DFT results

With RPBE//rev-vdW-DF2, we obtain for dissociation of adsorbed C2H2 into 2 adsorbed CH on Ru(0001) at an O precoverage of 3.9 nm⁻² (in-plane cell area 1.02 nm²) (remark: not checked against measurements) a Δ_rE for separately adsorbed species of 0.07 eV.

With r2SCAN+rVV10//rev-vdW-DF2, we obtain for BCl* → B* + Cl* on Ni(111) (remark: not checked against measurements) a Δ_rE for separately adsorbed species of 0.20 eV.

With optB88-vdW//r2SCAN+rVV10, we obtain for the reaction EtSH → SEt* + H* (by S-H scission; EtSH = ethanethiol) on clean molybdenum (110) surface (A = 1.12 nm² per cell) (remark: not checked against measurements) a reaction energy from the separated reactants to the adsorbed products of -3.23 eV.

Calculations on the reaction of adsorbed N,N'-diisopropylacetamidinate with adsorbed CH3CH2OH to give adsorbed N,N'-diisopropylacetamidine and adsorbed CH3CH2O on Cu(111) (HiPr-amd: N,N'-diisopropylacetamidine, iPr-amd: N,N'-diisopropylacetamidinate) with optB88-vdW//rev-vdW-DF2 (remark: not checked against measurements) yield a Δ_rE for separately adsorbed species of -0.30 eV.